DFT results

Task: estimate the HSE06 on r²SCAN geometries result for an O atom (bonded to 2 In and 1 Ga at 1.91 to 2.11 Å) in non-crystalline In–Ga–Zn oxide with [In]:[Ga]:[Zn] = 4:1:1 (melt-quench model no. 5, without defects) (remark: such values missed their lab check; a learned potential made the glass).
Answer: ¹⁷O quadrupolar coupling constant C_Q 4.59 MHz